DFT results

We ran DFT-HSE06 on Pd on Sn's site in rutile SnO2 (P42/mnm) (net spin 0 μB at charge 0 and 1 μB at charge -1) (remark: from an extrapolated curve; such barriers missed their lab check, and real ones can be far lower) and found that its Marcus capture barrier (electron capture at charge 0) is 0.24 eV and its Marcus capture barrier (hole capture at charge -1) is 0.69 eV.